Computed values

We ran TM on Ga2SiO5 [Pnma] (at p = 9 GPa) and found that its computed band gap is 4.0 eV. We ran mBJ on AlRbSe2O8 [P-3m1] (at p = 4 GPa) and found that its computed band gap is 5.4 eV. When PtCoO4 [I4_1md] (spin-paired calculation) is calculated with rMS-RPBEl, the computed band gap is 0.0 eV. When GaIn3As2Sb2 [Amm2] (+1% isotropic strain within the (010) plane) is calculated with r²SCAN, the computed band gap is 0.0 eV.